Relaxed structures from a DFT study of interstitial N at the coincidence interface of IrAl(110) with O-terminated α-quartz SiO2(0001)

They can include metastable forms and reference structures, such as a clean host or a free molecule. Learned potentials proposed many of the starting structures, and made any amorphous part.

A slab (Al63Ir63NO72Si30), relaxed in r2SCAN with the first 38 atoms held:
229
Lattice="0 8.4671 0 -14.9678 0 0 0 0 37.18" pbc="T T F"
Si -12.215 1.579 15.008
Si -9.733 5.807 15.061
Si -14.733 5.739 15.227
Si -7.29 1.727 15.259
Si -2.18 1.705 15.303
Si -4.706 5.992 15.285
O -13.592 0.952 15.493
O -0.994 4.904 15.822
O -10.976 5.304 15.922
O -5.91 1.82 16.134
O -8.476 5.984 16.102
O -3.346 6.146 16.165
O -8.473 1.477 16.342
O -11.264 1.665 16.34
O -3.3 1.253 16.43
O -0.937 1.65 16.403
O -5.817 5.534 16.43
O -13.713 5.913 16.502
Al -14.182 0.908 17.114
Al -2.096 5.154 17.146
Al -4.886 0.878 17.309
Al -7.585 5.045 17.321
Al -10.785 0.637 17.728
Al -10.874 5.057 17.655
Al -1.925 0.715 17.847
Al -7.863 0.76 17.882
Al -13.788 4.834 17.921
Ir -12.205 2.905 18.034
Al -4.857 4.988 17.969
Ir -9.213 7.127 18.039
Ir -6.293 2.949 18.109
Ir -0.476 2.998 18.096
Ir -9.199 3.079 18.081
Ir -3.297 3.081 18.127
Ir -3.395 7.19 18.108
Ir -12.468 7.272 18.088
Ir -6.241 7.305 18.103
Ir -0.278 7.27 18.103
O -8.784 2.973 6.513
O -11.352 7.251 6.541
O -6.068 7.252 6.508
O -13.94 2.916 6.645
O -3.561 3.073 6.629
O -1.343 7.323 6.62
O -4.602 2.25 7.549
O -7.073 6.504 7.527
O -12.173 6.41 7.649
O -2.258 6.452 7.624
O -9.66 2.239 7.653
O -14.809 2.133 7.756
Si -8.688 3.485 8.044
Si -11.265 7.684 8.097
Si -6.128 7.718 8.055
Si -13.86 3.382 8.192
Si -3.712 3.448 8.194
Si -1.346 7.671 8.2
O -6.767 0.636 8.504
O -9.306 4.871 8.517
O -11.973 0.528 8.653
O -14.52 4.741 8.698
O -4.416 4.79 8.688
O -2.05 0.508 8.784
O -7.416 3.151 8.98
O -9.954 7.381 8.993
O -12.583 3.054 9.119
O -4.961 7.347 9.107
O -0.109 7.289 9.16
O -2.581 3.051 9.275
Si -6.921 1.76 9.644
Si -9.426 6.001 9.657
Si -12.031 1.68 9.778
Si -14.523 5.913 9.804
Si -4.469 5.965 9.785
Si -2.072 1.652 9.914
O -10.563 1.951 10.394
O -5.516 2.028 10.406
O -13.038 6.184 10.37
O -3.012 6.206 10.444
O -7.994 6.26 10.369
O -0.61 1.883 10.552
O -8.013 1.25 10.716
O -10.498 5.494 10.756
O -13.053 1.204 10.945
O -0.546 5.468 11.016
O -5.508 5.553 10.955
O -3.106 1.201 11.084
Si -9.445 1.413 11.433
Si -11.936 5.698 11.454
Si -7.003 5.726 11.535
Si -4.59 1.52 11.634
Si -2.014 5.739 11.63
Si -14.475 1.466 11.663
O -9.861 8.438 12.018
O -12.392 4.292 12.091
O -7.499 4.296 12.092
O -5.234 0.206 12.31
O -2.58 4.404 12.344
O -14.942 0.129 12.437
O -9.313 2.476 12.64
O -11.837 6.822 12.608
O -14.356 2.673 12.728
O -1.958 6.904 12.744
O -4.506 2.665 12.774
O -6.984 6.781 12.766
Si -10.816 7.914 13.217
Si -8.435 3.672 13.255
Si -13.299 3.752 13.312
Si -6.14 7.971 13.447
Si -3.546 3.759 13.459
Si -0.987 7.942 13.508
O -11.605 0.706 13.804
O -9.403 4.804 13.839
O -14.095 4.983 13.962
O -7.147 0.54 14.161
O -1.944 0.604 14.17
O -4.499 4.86 14.161
O -12.371 3.078 14.431
O -9.95 7.267 14.401
O -7.51 3.117 14.465
O -2.626 3.065 14.602
O -5.147 7.373 14.591
O -0.203 7.2 14.695
Ir -9.326 0.7 20.045
Al -13.788 2.798 19.977
Al -10.787 2.826 20.025
Ir -12.31 4.935 20.049
Al -10.815 7.049 19.959
Al -1.823 7.05 20.03
Ir -12.29 0.706 20.074
Ir -6.331 0.722 20.109
Ir -3.338 0.711 20.081
Ir -0.351 0.747 20.088
Al -7.813 2.837 20.067
Al -4.822 2.813 20.085
Al -1.851 2.846 20.116
Ir -6.334 4.949 20.096
Ir -0.328 4.939 20.077
Ir -9.327 4.952 20.079
Ir -3.324 4.969 20.133
Al -7.812 7.044 20.057
Al -13.824 7.073 20.099
Al -4.829 7.074 20.112
Al -13.795 0.724 22.125
Al -10.829 0.717 22.125
Al -7.829 0.716 22.137
Al -1.84 0.719 22.134
Al -13.818 4.945 22.125
Al -10.803 4.949 22.127
Al -4.827 0.717 22.16
Ir -12.311 2.838 22.168
Ir -9.318 2.816 22.181
Ir -6.331 2.831 22.213
Ir -3.341 2.833 22.206
Ir -0.328 2.825 22.195
Al -7.836 4.952 22.155
Al -4.835 4.951 22.162
Al -1.823 4.952 22.166
Ir -12.303 7.048 22.169
Ir -9.332 7.074 22.174
Ir -6.333 7.058 22.205
Ir -3.324 7.058 22.212
Ir -0.344 7.073 22.184
Ir -12.309 0.714 24.258
Ir -9.325 0.722 24.267
Ir -6.337 0.699 24.273
Ir -3.33 0.7 24.258
Ir -0.324 0.706 24.261
Al -13.804 2.831 24.301
Al -10.816 2.832 24.287
Al -7.818 2.84 24.317
Al -4.838 2.829 24.324
Al -1.831 2.823 24.294
Ir -12.314 4.944 24.258
Ir -9.322 4.942 24.265
Ir -3.332 4.929 24.294
Ir -0.34 4.948 24.272
Ir -6.325 4.952 24.302
Al -13.805 7.063 24.267
Al -10.828 7.066 24.292
Al -7.84 7.057 24.288
Al -4.811 7.052 24.308
Al -1.831 7.058 24.322
Ir -9.325 7.069 26.337
Al -13.805 0.735 26.418
Al -10.843 0.711 26.399
Al -7.816 0.724 26.384
Al -4.851 0.701 26.37
Al -1.783 0.691 26.373
Ir -3.321 2.748 26.37
Ir -12.285 2.832 26.37
Ir -9.324 2.842 26.404
Ir -6.341 2.829 26.396
Ir -0.335 2.828 26.354
Al -13.812 4.937 26.383
Al -7.829 4.936 26.442
Al -1.879 4.938 26.438
Al -10.823 4.969 26.369
Ir -6.331 7.049 26.375
Ir -12.35 7.087 26.373
Ir -3.328 7.069 26.375
Ir -0.297 7.064 26.371
Al -4.784 4.918 26.465
Ir -9.341 0.594 28.364
Ir -3.313 0.621 28.385
Ir -6.28 0.751 28.439
Ir -12.333 4.913 28.4
Ir -0.318 4.906 28.411
Ir -12.27 0.816 28.497
Ir -0.372 0.823 28.473
Ir -6.357 4.955 28.519
Ir -9.348 5.106 28.462
Al -7.786 7.159 28.525
Al -13.815 2.831 28.603
Ir -3.334 5.232 28.554
Al -10.986 7.06 28.627
Al -4.939 7.103 28.634
Al -1.608 7.096 28.649
Al -10.77 2.978 28.651
Al -7.904 2.738 28.776
Ir -4.681 2.937 28.761
Ir -2.008 2.951 28.759
Ir -13.828 7.152 28.82
N -9.433 2.221 29.873
Al -10.75 1.038 30.416
Al -4.774 1.162 30.404
Al -1.907 1.197 30.432
Al -7.885 5.102 30.383
Al -13.784 5.36 30.352
Al -3.343 3.641 30.676

A slab (Al63Ir63NO72Si30), relaxed in r2SCAN with the first 38 atoms held:
229
Lattice="0 8.4671 0 -14.9678 0 0 0 0 37.18" pbc="T T F"
Si -12.215 1.579 15.008
Si -9.733 5.807 15.061
Si -14.733 5.739 15.227
Si -7.29 1.727 15.259
Si -2.18 1.705 15.303
Si -4.706 5.992 15.285
O -13.592 0.952 15.493
O -0.994 4.904 15.822
O -10.976 5.304 15.922
O -5.91 1.82 16.134
O -8.476 5.984 16.102
O -3.346 6.146 16.165
O -8.473 1.477 16.342
O -11.264 1.665 16.34
O -3.3 1.253 16.43
O -0.937 1.65 16.403
O -5.817 5.534 16.43
O -13.713 5.913 16.502
Al -14.182 0.908 17.114
Al -2.096 5.154 17.146
Al -4.886 0.878 17.309
Al -7.585 5.045 17.321
Al -10.785 0.637 17.728
Al -10.874 5.057 17.655
Al -1.925 0.715 17.847
Al -7.863 0.76 17.882
Al -13.788 4.834 17.921
Ir -12.205 2.905 18.034
Al -4.857 4.988 17.969
Ir -9.213 7.127 18.039
Ir -6.293 2.949 18.109
Ir -0.476 2.998 18.096
Ir -9.199 3.079 18.081
Ir -3.297 3.081 18.127
Ir -3.395 7.19 18.108
Ir -12.468 7.272 18.088
Ir -6.241 7.305 18.103
Ir -0.278 7.27 18.103
O -8.785 2.972 6.512
O -11.352 7.251 6.539
O -6.068 7.252 6.506
O -13.939 2.916 6.643
O -3.562 3.072 6.627
O -1.345 7.322 6.619
O -4.603 2.249 7.549
O -7.073 6.503 7.525
O -12.173 6.411 7.647
O -2.259 6.451 7.624
O -9.661 2.238 7.652
O -14.809 2.133 7.753
Si -8.688 3.484 8.042
Si -11.264 7.684 8.095
Si -6.128 7.717 8.053
Si -13.86 3.382 8.19
Si -3.712 3.448 8.192
Si -1.346 7.67 8.198
O -6.767 0.636 8.502
O -9.306 4.87 8.516
O -11.972 0.528 8.652
O -14.52 4.74 8.696
O -4.416 4.789 8.687
O -2.05 0.507 8.783
O -7.416 3.15 8.978
O -9.953 7.381 8.99
O -12.583 3.053 9.118
O -4.961 7.347 9.104
O -0.108 7.289 9.157
O -2.58 3.051 9.273
Si -6.921 1.759 9.642
Si -9.426 6.001 9.655
Si -12.031 1.679 9.776
Si -14.523 5.912 9.802
Si -4.468 5.964 9.783
Si -2.072 1.652 9.912
O -10.563 1.951 10.393
O -5.516 2.027 10.404
O -13.037 6.184 10.368
O -3.012 6.206 10.443
O -7.994 6.26 10.367
O -0.61 1.882 10.55
O -8.013 1.249 10.714
O -10.498 5.495 10.755
O -13.053 1.203 10.943
O -0.546 5.468 11.014
O -5.508 5.553 10.954
O -3.106 1.202 11.082
Si -9.444 1.413 11.431
Si -11.936 5.699 11.453
Si -7.003 5.727 11.533
Si -4.59 1.52 11.633
Si -2.014 5.74 11.629
Si -14.475 1.466 11.661
O -9.861 8.439 12.018
O -12.391 4.293 12.091
O -7.499 4.297 12.092
O -5.233 0.207 12.31
O -2.579 4.405 12.344
O -14.942 0.13 12.437
O -9.312 2.476 12.638
O -11.838 6.823 12.606
O -14.355 2.674 12.726
O -1.957 6.905 12.742
O -4.506 2.666 12.772
O -6.984 6.783 12.764
Si -10.816 7.914 13.216
Si -8.434 3.673 13.255
Si -13.298 3.753 13.312
Si -6.14 7.972 13.446
Si -3.546 3.759 13.459
Si -0.986 7.943 13.508
O -11.605 0.706 13.804
O -9.402 4.804 13.839
O -14.095 4.983 13.963
O -7.147 0.54 14.161
O -1.943 0.604 14.17
O -4.498 4.86 14.161
O -12.371 3.077 14.431
O -9.95 7.266 14.4
O -7.51 3.116 14.464
O -2.626 3.065 14.601
O -5.147 7.372 14.59
O -0.203 7.2 14.694
Ir -9.326 0.694 20.05
Al -13.788 2.793 19.976
Al -10.786 2.821 20.024
Al -10.815 7.044 19.962
Al -1.823 7.047 20.03
Ir -12.289 0.701 20.077
Ir -6.334 0.717 20.111
Ir -3.338 0.708 20.08
Ir -0.349 0.743 20.088
Al -7.813 2.833 20.064
Al -4.823 2.808 20.081
Al -1.85 2.843 20.112
Ir -12.31 4.93 20.053
Ir -9.328 4.947 20.082
Ir -6.335 4.945 20.095
Ir -0.327 4.936 20.076
Ir -3.324 4.966 20.131
Al -7.812 7.038 20.058
Al -13.823 7.069 20.101
Al -4.83 7.071 20.113
Al -13.794 0.715 22.13
Al -10.829 0.706 22.132
Al -7.83 0.705 22.143
Al -1.841 0.711 22.131
Al -13.817 4.94 22.125
Al -10.803 4.943 22.131
Al -4.828 0.709 22.159
Ir -12.31 2.829 22.171
Ir -9.319 2.807 22.185
Ir -6.332 2.825 22.208
Ir -3.339 2.828 22.199
Ir -0.326 2.819 22.193
Al -7.837 4.947 22.154
Al -4.835 4.948 22.155
Al -1.821 4.95 22.16
Ir -12.305 7.041 22.177
Ir -9.331 7.063 22.184
Ir -6.333 7.052 22.207
Ir -3.324 7.054 22.212
Ir -0.344 7.068 22.184
Ir -12.31 0.7 24.272
Ir -9.326 0.703 24.285
Ir -6.335 0.692 24.278
Ir -3.329 0.694 24.256
Ir -0.329 0.695 24.259
Al -13.808 2.824 24.294
Al -10.823 2.819 24.282
Al -7.814 2.825 24.303
Al -4.827 2.82 24.298
Al -1.832 2.815 24.288
Ir -12.31 4.936 24.264
Ir -9.319 4.931 24.282
Ir -6.326 4.945 24.298
Ir -3.33 4.927 24.281
Ir -0.338 4.945 24.267
Al -4.813 7.05 24.315
Al -13.821 7.052 24.285
Al -10.818 7.058 24.292
Al -7.835 7.053 24.295
Al -1.827 7.053 24.332
Ir -0.337 2.839 26.338
Al -13.828 0.714 26.396
Al -10.823 0.703 26.435
Al -7.819 0.711 26.407
Al -4.852 0.691 26.382
Al -1.793 0.685 26.373
Ir -3.331 2.747 26.355
Ir -12.292 2.812 26.374
Ir -9.318 2.821 26.379
Ir -6.324 2.823 26.372
Al -13.802 4.931 26.39
Al -10.824 4.941 26.388
Al -7.817 4.935 26.439
Al -4.787 4.923 26.43
Al -1.881 4.935 26.415
Ir -6.346 7.049 26.392
Ir -12.323 7.056 26.364
Ir -9.326 7.059 26.386
Ir -3.336 7.067 26.374
Ir -0.305 7.054 26.41
Ir -3.316 0.606 28.404
Ir -12.335 4.891 28.448
Ir -0.342 4.893 28.385
Ir -9.332 0.72 28.503
Ir -6.273 0.734 28.471
Ir -12.344 0.776 28.486
Ir -0.386 0.82 28.456
Al -7.776 2.781 28.547
Ir -9.316 4.964 28.485
Ir -6.318 4.977 28.502
Ir -3.335 5.213 28.515
Al -10.916 7.009 28.548
Al -13.854 2.826 28.597
Al -10.802 2.899 28.556
Al -4.92 7.101 28.646
Al -7.815 7.153 28.574
Ir -2.006 2.937 28.739
Ir -4.669 2.934 28.754
Ir -13.813 7.143 28.804
Al -1.628 7.097 28.969
N -0.271 6.282 30.017
Al -10.847 0.725 30.361
Al -4.769 1.186 30.429
Al -1.896 1.229 30.445
Al -7.846 4.97 30.372
Al -13.742 5.266 30.444
Al -3.331 3.651 30.662

A slab (Al63Ir63NO72Si30), relaxed in r2SCAN with the first 38 atoms held:
229
Lattice="0 8.4671 0 -14.9678 0 0 0 0 37.18" pbc="T T F"
Si -12.215 1.579 15.008
Si -9.733 5.807 15.061
Si -14.733 5.739 15.227
Si -7.29 1.727 15.259
Si -2.18 1.705 15.303
Si -4.706 5.992 15.285
O -13.592 0.952 15.493
O -0.994 4.904 15.822
O -10.976 5.304 15.922
O -5.91 1.82 16.134
O -8.476 5.984 16.102
O -3.346 6.146 16.165
O -8.473 1.477 16.342
O -11.264 1.665 16.34
O -3.3 1.253 16.43
O -0.937 1.65 16.403
O -5.817 5.534 16.43
O -13.713 5.913 16.502
Al -14.182 0.908 17.114
Al -2.096 5.154 17.146
Al -4.886 0.878 17.309
Al -7.585 5.045 17.321
Al -10.785 0.637 17.728
Al -10.874 5.057 17.655
Al -1.925 0.715 17.847
Al -7.863 0.76 17.882
Al -13.788 4.834 17.921
Ir -12.205 2.905 18.034
Al -4.857 4.988 17.969
Ir -9.213 7.127 18.039
Ir -6.293 2.949 18.109
Ir -0.476 2.998 18.096
Ir -9.199 3.079 18.081
Ir -3.297 3.081 18.127
Ir -3.395 7.19 18.108
Ir -12.468 7.272 18.088
Ir -6.241 7.305 18.103
Ir -0.278 7.27 18.103
O -8.779 2.975 6.511
O -11.349 7.251 6.539
O -6.066 7.255 6.507
O -13.939 2.916 6.644
O -3.562 3.077 6.627
O -1.347 7.329 6.62
O -4.603 2.254 7.548
O -7.074 6.508 7.524
O -12.174 6.414 7.646
O -2.261 6.456 7.623
O -9.656 2.24 7.651
O -14.811 2.133 7.752
Si -8.685 3.488 8.042
Si -11.263 7.686 8.094
Si -6.128 7.721 8.053
Si -13.863 3.382 8.191
Si -3.711 3.452 8.191
Si -1.348 7.674 8.2
O -6.766 0.641 8.5
O -9.305 4.873 8.514
O -11.968 0.534 8.647
O -14.523 4.742 8.694
O -4.412 4.795 8.685
O -2.051 0.509 8.787
O -7.413 3.154 8.979
O -9.954 7.382 8.991
O -12.589 3.053 9.123
O -4.963 7.35 9.107
O -0.11 7.29 9.158
O -2.578 3.055 9.271
Si -6.921 1.762 9.642
Si -9.427 6.002 9.656
Si -12.033 1.679 9.777
Si -14.525 5.913 9.802
Si -4.469 5.968 9.784
Si -2.071 1.657 9.913
O -10.566 1.955 10.396
O -5.517 2.028 10.407
O -13.04 6.183 10.368
O -3.014 6.213 10.447
O -7.996 6.26 10.369
O -0.608 1.889 10.549
O -8.016 1.251 10.711
O -10.5 5.494 10.753
O -13.055 1.195 10.941
O -0.55 5.468 11.014
O -5.51 5.551 10.952
O -3.105 1.211 11.085
Si -9.445 1.415 11.431
Si -11.938 5.699 11.453
Si -7.003 5.727 11.534
Si -4.591 1.521 11.635
Si -2.017 5.738 11.63
Si -14.476 1.464 11.66
O -9.862 8.44 12.017
O -12.394 4.293 12.091
O -7.499 4.297 12.092
O -5.231 0.203 12.307
O -2.587 4.399 12.335
O -14.952 0.126 12.428
O -9.31 2.475 12.64
O -11.837 6.823 12.605
O -14.35 2.666 12.728
O -4.511 2.661 12.78
O -6.983 6.782 12.765
O -1.959 6.895 12.753
Si -10.817 7.914 13.216
Si -8.434 3.673 13.256
Si -13.298 3.751 13.312
Si -6.139 7.971 13.446
Si -3.548 3.757 13.458
Si -0.988 7.94 13.508
O -11.606 0.705 13.804
O -9.401 4.805 13.838
O -14.099 4.978 13.963
O -7.144 0.544 14.158
O -1.942 0.605 14.17
O -4.496 4.862 14.159
O -12.369 3.078 14.432
O -9.951 7.266 14.4
O -7.511 3.118 14.467
O -2.626 3.065 14.601
O -5.149 7.373 14.592
O -0.198 7.201 14.693
Al -13.786 2.795 19.977
Al -10.787 2.823 20.026
Al -10.815 7.046 19.963
Al -1.823 7.049 20.029
Ir -12.286 0.704 20.078
Ir -9.327 0.696 20.053
Ir -6.336 0.719 20.11
Ir -3.34 0.711 20.075
Ir -0.348 0.745 20.087
Al -7.815 2.834 20.066
Al -4.825 2.811 20.082
Al -1.85 2.844 20.111
Ir -12.309 4.932 20.052
Ir -9.329 4.949 20.085
Ir -6.338 4.947 20.095
Ir -0.326 4.939 20.075
Ir -3.324 4.967 20.127
Al -7.815 7.041 20.061
Al -13.821 7.071 20.1
Al -4.832 7.072 20.112
Al -13.792 0.719 22.13
Al -10.828 0.709 22.138
Al -7.832 0.708 22.148
Al -1.841 0.715 22.127
Al -13.816 4.942 22.126
Al -10.804 4.946 22.135
Al -4.831 0.711 22.157
Ir -12.308 2.832 22.173
Ir -9.319 2.811 22.191
Ir -6.335 2.829 22.209
Ir -3.34 2.83 22.194
Ir -0.325 2.822 22.19
Al -7.838 4.95 22.161
Al -4.837 4.951 22.154
Al -1.822 4.952 22.159
Ir -12.301 7.044 22.176
Ir -9.332 7.066 22.191
Ir -6.337 7.055 22.207
Ir -3.325 7.057 22.199
Ir -0.342 7.071 22.182
Ir -3.331 0.686 24.244
Ir -12.309 0.705 24.272
Ir -9.325 0.707 24.296
Ir -6.337 0.694 24.278
Ir -0.329 0.7 24.255
Al -13.81 2.825 24.299
Al -10.822 2.822 24.291
Al -7.814 2.828 24.316
Al -4.828 2.824 24.292
Al -1.832 2.82 24.277
Ir -12.312 4.937 24.264
Ir -9.322 4.937 24.291
Ir -6.329 4.949 24.302
Ir -3.331 4.938 24.27
Ir -0.336 4.944 24.27
Al -13.807 7.058 24.271
Al -10.828 7.062 24.308
Al -7.838 7.057 24.308
Al -4.818 7.05 24.306
Al -1.831 7.054 24.315
Ir -3.327 2.77 26.306
Al -13.83 0.725 26.405
Al -10.826 0.71 26.448
Al -7.808 0.716 26.428
Al -4.855 0.705 26.371
Al -1.789 0.697 26.369
Ir -12.298 2.813 26.37
Ir -9.318 2.826 26.392
Ir -6.314 2.829 26.377
Ir -0.352 2.824 26.352
Al -13.812 4.931 26.391
Al -4.77 4.923 26.442
Al -1.889 4.933 26.423
Al -10.832 4.952 26.392
Ir -12.346 7.078 26.381
Ir -9.333 7.065 26.401
Ir -6.339 7.053 26.393
Ir -3.33 7.069 26.368
Ir -0.301 7.056 26.372
Al -7.817 4.941 26.451
Ir -3.321 0.64 28.351
Ir -12.346 4.88 28.42
Ir -0.335 4.92 28.401
Ir -9.329 0.722 28.512
Ir -6.247 0.723 28.49
Ir -12.337 0.805 28.5
Ir -0.38 0.789 28.484
Ir -9.325 4.969 28.494
Ir -6.31 4.993 28.505
Ir -3.337 5.18 28.526
Al -13.877 2.829 28.611
Al -7.753 2.779 28.557
Al -10.812 2.902 28.572
Al -10.957 7.005 28.571
Al -1.671 7.088 28.637
Al -7.806 7.158 28.572
Al -4.871 7.103 28.659
Ir -4.677 2.93 28.8
Ir -1.982 2.937 28.781
Ir -13.83 7.132 28.839
Al -10.843 0.723 30.37
Al -1.953 1.156 30.446
Al -7.841 4.978 30.367
Al -13.809 5.335 30.364
Al -4.676 1.144 30.46
Al -3.321 3.378 30.734
N -3.309 1.711 31.605
